F on O's site in amorphous In-Ga-Zn oxide (In:Ga:Zn = 2:3:1) (at an O site originally bonded to Ga at 1.86 Å, Zn at 2.05 Å, In at 2.10 Å, In at 2.30 Å) was studied in HSE06 hybrid DFT (remark: a learned potential made the glass; not checked against measurements; one site in one model), where its Fermi level, counted upwards from the conduction band minimum, at which the ion takes two electrons and parts into a neutral O vacancy and a distant ion (charge +1) equals 0.51 eV.